First-principles data

* AlTi2C in P6_3/mmc, vacancy-assisted Nb migration, on the Al sublattice, in a pair with one Al vacancy: RPBE on r2SCAN geometries (remark: not checked against measurements; an upper bound; activation energies built on it missed their lab check) in-plane migration barrier, (001) plane 0.65 eV, highest saddle-point energy for solute jumps, relative to the most stable solute–vacancy pair 0.61 eV
* Al3Sc in Pm-3m, Os migration by the vacancy mechanism, on Al's site, paired with a vacancy of Al: PBEsol on r2SCAN geometries (remark: not checked against measurements; activation energies built on it missed their lab check) migration energy for three-dimensional diffusion 2.33 eV, highest saddle-point energy for solute jumps, relative to the most stable solute–vacancy pair 2.33 eV